Calculated properties

[r²SCAN] one additional S atom incorporated in an amorphous Ta4N5 matrix, in one cell, at the most stable site, with nearby atoms Ta 2.44, Ta 2.51, Ta 2.59, Ta 2.69, N 2.78, Ta 3.07 Å away (remark: a most stable site has a host atom moved to another place, and a lower one may have been missed; a learned potential made the glass): lowest of the three S vibrational frequencies with host atoms fixed = 238 cm^-1, S vibrational frequency (host atoms fixed, middle of three modes) = 292 cm^-1, ω_max of the three S vibrational modes in the frozen-host approximation = 376 cm^-1